[r2SCAN+rVV10] ScGaSeS2 [P-3m1], (0001) surface: ionisation energy I at the semilocal level = 7.50 eV, semi-local DFT electron affinity (EA) = 5.92 eV
[r2SCAN+rVV10] CuBTe2 [I-42d], (110) surface: ionisation energy I at the semilocal level = 4.55 eV, semi-local DFT electron affinity (EA) = 3.31 eV
[r2SCAN+rVV10] TiPb₃O₆ [No. 146], (10-11) surface plane: ionisation energy I at the semilocal level = 5.07 eV, semi-local DFT electron affinity (EA) = 3.37 eV
[r2SCAN+rVV10] ZnThAsN [No. 166], (0001) surface plane: ionisation energy I at the semilocal level = 4.54 eV, semi-local DFT electron affinity (EA) = 3.57 eV
[r2SCAN] GaTlSiTe₄ [No. 82], (112) surface plane, against: TiO2: ionisation energy I at the semilocal level = 5.43 eV, semi-local DFT electron affinity (EA) = 3.99 eV
[r2SCAN+rVV10] SnGeO₃ [No. 148], (0001) surface plane: ionisation energy I at the semilocal level = 5.06 eV, semi-local DFT electron affinity (EA) = 2.62 eV
[r2SCAN] InLiF₄ [No. 60], (010) surface plane, against: InP: ionisation energy I at the semilocal level = 9.47 eV, semi-local DFT electron affinity (EA) = 4.30 eV
[r2SCAN+rVV10] BiVO4 [Pbcn], (001) surface: ionisation energy I at the semilocal level = 7.59 eV, semi-local DFT electron affinity (EA) = 4.87 eV
[r2SCAN+rVV10] Li₂P₂S₆ [No. 12], (110) surface plane: ionisation energy I at the semilocal level = 6.47 eV, semi-local DFT electron affinity (EA) = 4.39 eV
[r2SCAN] La2GaAlO6 [R-3], (11-20) surface, against: InP: ionisation energy I at the semilocal level = 6.75 eV, semi-local DFT electron affinity (EA) = 2.02 eV
[r2SCAN+rVV10] Ga₂S₃ (gallium(III) sulfide) [No. 36], (010) surface plane: ionisation energy I at the semilocal level = 6.81 eV, semi-local DFT electron affinity (EA) = 4.73 eV
[r2SCAN] Hg₂SrF₆ [No. 71], (010) surface plane: ionisation energy I at the semilocal level = 7.60 eV, semi-local DFT electron affinity (EA) = 5.08 eV